Simulation summary

bond scission of adsorbed CHCCHCCHCHO that gives CHCCHCCHCO* and H* on ruthenium (0001)
functional: rev-vdW-DF2
remark: not checked against measurements
surface reaction energy ΔE, each adsorbate in its own cell: -0.46 eV

conversion of one adsorbed N2H4 to 2 adsorbed NH2 species on the molybdenum (110) surface precovered by CH2CHCH2 at an areal density of 2.7 per nm², supercell area of 1.12 nm²
functional: r2SCAN+rVV10//rev-vdW-DF2
remark: not checked against measurements
surface reaction energy ΔE, each adsorbate in its own cell: -3.20 eV